Calculated properties

| Crystal | Symmetry | System | Functional | Remark | Isotropic ¹³⁹La hyperfine coupling a [MHz] | Axial ¹³⁹La hyperfine coupling b (A∥ = a + 2b) [MHz] |
|---|---|---|---|---|---|---|
| hexagonal La2O3 | P-3m1 | Al on La's site next to F on O's site, charge 0, spin 1/2, on the O site with 6 La at a mean 2.73 Å, about C1 symmetry, nucleus: La with 7 O at 2.41 to 2.97 Å, 3.76 Å from the atom with the most spin | PBEsol on HSE06 geometries | the cell is far too small for this state; the isotropic part lacks core polarization | 26.9 | 8.99 |